tetragonal NaHgSc2Te4 [P4/mmm] was studied in DFT (PBEsol), where its D(E) averaged from about 0.2 eV below to about 0.2 eV above EF equals 0.319 states/eV per atom.

tetragonal LiBi [P4/mmm] was studied in WC, where its D(E) averaged from about 0.2 eV below to about 0.2 eV above EF equals 0.325 states/eV per atom and its average Fermi velocity equals 13.01 10⁵ m/s.

orthorhombic SrCo2O3 [Cmmm] ((010) in-plane biaxial strain of -0.8%) was studied in DFT (PBE), where its D(E) averaged from about 0.2 eV below to about 0.2 eV above EF equals 0.911 states/eV per atom, its spin polarisation near the Fermi level equals -70.37 %, its maximum local spin moment equals 1.462 μB, its strain-induced change in total energy equals 1.120 meV per atom and its ⟨σ∥⟩ (tension positive) equals -1.121 GPa.

hexagonal Mn6GaBi [P-6m2] was studied in r2SCAN+rVV10, where its D(E) averaged from about 0.2 eV below to about 0.2 eV above EF equals 0.703 states/eV per atom, its spin polarisation near the Fermi level equals -26.25 % and its maximum local spin moment equals 3.265 μB.

orthorhombic K2OsCl4Br2 [Imm2] (at 2 GPa) was studied in revTPSS, where its D(E) averaged from about 0.2 eV below to about 0.2 eV above EF equals 0.474 states/eV per atom, its spin polarisation near the Fermi level equals -99.09 % and its maximum local spin moment equals 1.424 μB.

Within SCAN, beta-NbRu is found to have a D(E) averaged from about 0.2 eV below to about 0.2 eV above EF of 1.436 states/eV per atom and an average Fermi velocity of 3.291 10⁵ m/s.

Within DFT (PBEsol), tetragonal HfMoN2 [P4/mmm] is found to have a D(E) averaged from about 0.2 eV below to about 0.2 eV above EF of 0.648 states/eV per atom and an average Fermi velocity of 4.936 10⁵ m/s.

monoclinic TaSnS4 [P2/m] was studied in r2SCAN+rVV10, where its D(E) averaged from about 0.2 eV below to about 0.2 eV above EF equals 0.397 states/eV per atom.

monoclinic ZrPtSe4 [C2/m] was studied in PBE+D3(BJ) (remark: doubtful), where its D(E) averaged from about 0.2 eV below to about 0.2 eV above EF equals 0.168 states/eV per atom.

rhombohedral TiTaO4 [R-3m] was studied in BLYP, where its D(E) averaged from about 0.2 eV below to about 0.2 eV above EF equals 0.686 states/eV per atom, its spin polarisation near the Fermi level equals 91.62 % and its maximum local spin moment equals 0.790 μB.

Within revPBE, hexagonal TaC (tantalum carbide) [P63/mmc] is found to have a D(E) averaged from about 0.2 eV below to about 0.2 eV above EF of 0.416 states/eV per atom and an average Fermi velocity of 4.736 10⁵ m/s.

trigonal VMoN2 [P-3m1] ((0001) in-plane biaxial strain of +2.4%) was studied in DFT (PBEsol), where its D(E) averaged from about 0.2 eV below to about 0.2 eV above EF equals 0.489 states/eV per atom, its average Fermi velocity equals 4.666 10⁵ m/s, its strain-induced change in total energy equals 22.53 meV per atom and its ⟨σ∥⟩ (tension positive) equals 15.98 GPa.

cubic WSe3 (tungsten triselenide) [Pm-3m] was studied in r2SCAN meta-GGA, where its D(E) averaged from about 0.2 eV below to about 0.2 eV above EF equals 0.661 states/eV per atom, its average Fermi velocity equals 5.911 10⁵ m/s, its arithmetic mean of the Voigt and Reuss shear moduli equals 33.26 GPa, its isotropic Young's modulus in the Voigt–Reuss–Hill (VRH) scheme equals 88.07 GPa, its elastic stiffness constant C11 equals 178.0 GPa and its elastic stiffness constant C12 equals 36.07 GPa.

Within AM05, tetragonal Mn2CoNi2 [I4mm] (remark: doubtful) is found to have a D(E) averaged from about 0.2 eV below to about 0.2 eV above EF of 1.390 states/eV per atom, a spin polarisation near the Fermi level of -7.78 % and a maximum local spin moment of 1.043 μB.

tetragonal RuRhAl2 [P4/mmm] was studied in DFT (PBE), where its D(E) averaged from about 0.2 eV below to about 0.2 eV above EF equals 0.434 states/eV per atom and its average Fermi velocity equals 5.190 10⁵ m/s.

Within DFT (PBEsol), orthorhombic TiMo2 [Fmmm] (+1.5% biaxial (010) strain at constant perpendicular cell length) is found to have a D(E) averaged from about 0.2 eV below to about 0.2 eV above EF of 1.071 states/eV per atom, an average Fermi velocity of 4.461 10⁵ m/s, a strain-induced change in total energy of 9.525 meV per atom and a ⟨σ∥⟩ (tension positive) of 6.893 GPa.

rhombohedral CoNi3Si4 [R3] (uniaxial strain ε = +2% along [0001]) was studied in r2SCAN meta-GGA, where its D(E) averaged from about 0.2 eV below to about 0.2 eV above EF equals 0.247 states/eV per atom, its strain-induced change in total energy equals 3.168 meV per atom and its uniaxial stress σ (positive in tension) equals 4.588 GPa.

Within DFT (PBE), TiRu [P4/nmm] (on the lattice of TiCu) is found to have a D(E) averaged from about 0.2 eV below to about 0.2 eV above EF of 0.807 states/eV per atom and an average Fermi velocity of 3.294 10⁵ m/s.

Within DFT-LDA, tetragonal SrRh2P2 [I4/mmm] is found to have a D(E) averaged from about 0.2 eV below to about 0.2 eV above EF of 0.641 states/eV per atom.

Within r2SCAN meta-GGA, hcp Fe [P63/mmc] is found to have a D(E) averaged from about 0.2 eV below to about 0.2 eV above EF of 1.126 states/eV per atom.

Within r2SCAN+D3(BJ), tetragonal SrSnPb2 [P4/mmm] (at 1 GPa) (remark: doubtful) is found to have a D(E) averaged from about 0.2 eV below to about 0.2 eV above EF of 0.368 states/eV per atom and an average Fermi velocity of 5.024 10⁵ m/s.

Within DFT (PBE), hexagonal FeBC [P63mc] ((11-20) in-plane biaxial strain of -1%) is found to have a D(E) averaged from about 0.2 eV below to about 0.2 eV above EF of 0.471 states/eV per atom, a spin polarisation near the Fermi level of -24.77 %, a maximum local spin moment of 2.437 μB, a strain-induced change in total energy of 2.362 meV per atom and a ⟨σ∥⟩ (tension positive) of -4.123 GPa.

Within DFT-LDA, a sheet of PdTaNbTe6 is found to have a D(E) averaged from about 0.2 eV below to about 0.2 eV above EF of 0.265 states/eV per atom.

Within DFT-LDA, cubic CdO (cadmium oxide) [Fm-3m] is found to have a D(E) averaged from about 0.2 eV below to about 0.2 eV above EF of 0.041 states/eV per atom.